Calculated properties

Task: estimate the HSE06 (partly with r²SCAN force constants) + T-matrix and Boltzmann transport result for the point defect Hf_C in zinc-blende silicon carbide (charge +2, Hf relaxed off the site, like an interstitial beside a vacancy, no free-carrier scattering, 1e20 defects/cm³, 300 K, relaxation-time approximation) (remark: the same calculation in r2SCAN missed its lab check on dopants that give free carriers; the defect's scattering is probably a little low; may not be converged in the phonon mesh; from a small supercell, whose images affect the defect strongly).
Answer: phonon frequency at 50% cumulative lattice thermal conductivity 1.9 THz and phonon mean free path at 50% cumulative thermal conductivity 1600 nm

Q: What does r²SCAN+rVV10 give for the reaction O-Si(nPr)(OMe)2* + H2O → O-Si(nPr)(OH)(OMe)* + MeOH (co-reactant's ligand exchange; following O-H* + Si(nPr)(OMe)3 → O-Si(nPr)(OMe)2* + MeOH; the grafted Si is bonded to one O of the surface) on amorphous SiO2 with 4.1 OH per nm² (1.45 nm² cell) (remark: one patch of a glass that a learned potential made)?
A: The change in activation energy on including ZPE, with the adsorbed state as the initial state is -0.07 eV, the ZPE correction to the apparent activation barrier, measured from the separated reactants is 0.04 eV, the ZPE shift of the initial-state adsorption energy (before reaction) is 0.11 eV and the ΔZPE of reaction (separated reactants → separated products) is 0.05 eV.

Q: What does r²SCAN + SOC give for Lu3Ru (Pnma) (r2SCAN structure, axes c < a < b)?
A: The G/A (ballistic) across (001) is 0.175 ×10¹⁵ S/m², the G/A (ballistic) across (100) is 0.149 ×10¹⁵ S/m², the G/A (ballistic) across (010) is 0.217 ×10¹⁵ S/m², the G/A (ballistic) across (110) is 0.176 ×10¹⁵ S/m², the G/A (ballistic) across (101) is 0.168 ×10¹⁵ S/m² and the G/A (ballistic) across (011) is 0.186 ×10¹⁵ S/m².

Q: What does r²SCAN+rVV10 give for the reaction Si-C + H2O → Si-OH + H-C of one molecule with one Si-C bond in hydrogenated amorphous silicon carbonitride (SiCN:H) with 39% H (modelled as Si36N22C28H54) (at one 1.91 Å bond picked for a low transition state, with the attacked Si bonded to 1 N and 3 C, and the leaving C to 4 Si at angles of 99°, 102° and 108° to the bond) (remark: the glass is a bond-switching model)?
A: The ZPE correction to the energy of the reactant complex (relative to the isolated molecule and pristine glass) is 0.08 eV and the zero-point vibrational energy correction to the reaction energy (isolated molecule and bare glass as reactants) is 0.09 eV.